Compound & Case & Functional & Remark & Result \\
\hline
gas-phase reaction GaH2(NiPr2) → GaH3 + iPrN=CMe2 & - & PBE0-D3(BJ) & not checked against measurements & 298 K reaction enthalpy 122.0 kJ/mol; entropy of reaction at 298 K and 1 bar 173 J/(mol K) \\
the gas-phase abstraction Ir(MeCp)(chd) + H → Ir(cyclo[C(CH2)CHCHCHCH])(chd) + H2 & chd: 1,3-cyclohexadiene & r2SCAN-D4//ωB97X-D3(BJ) & the same calculation in ωB97M-V missed its lab check on transition metals' reaction enthalpies & ΔH$_r$(T = 298 K) -66.6 kJ/mol \\
gas-phase reaction W(OiPr)5 → W(OH)(OiPr)4 + propene & - & PBE0-D3(BJ) & not checked against measurements & 298 K reaction enthalpy 75.3 kJ/mol; entropy of reaction at 298 K and 1 bar 186 J/(mol K) \\
gas-phase addition reaction of WOCl₄ with H₂O giving W(OH)₂Cl₄ & - & r2SCAN-D4//ωB97X-D3(BJ) & not checked against measurements & ΔH$_r$(T = 298 K) -7.8 kJ/mol \\